amorphous SiO2 with 4.1 OH/nm², band of the Si-O stretch of O bonded to Hf and Si (one mode per cell) at the reacting site after the step O-H* + Hf(NEtMe)4 → O-Hf(NEtMe)3* + HNEtMe, 1.5 nm² supercell
functional: rev-vdW-DF2
remark: such values missed their lab check in r2SCAN+rVV10; one small patch, and a learned potential made the glass; the product may have lower forms
harmonic wavenumber: 1039 cm-1

H-passivated Si(110) surface with one H bonded to each top-layer Si, band of the Mo-Cl stretch of Cl bonded to Mo (mixed with the motion of the slab's own bonds; one mode per cell) at the reacting site after the step Si-H* + MoO2Cl2 → Si-MoO2Cl* + HCl, 1.3 nm² supercell
functional: r2SCAN+rVV10
remark: the product may have lower forms
harmonic wavenumber: 447 cm-1
harmonic wavenumber with D in place of H: 443 cm-1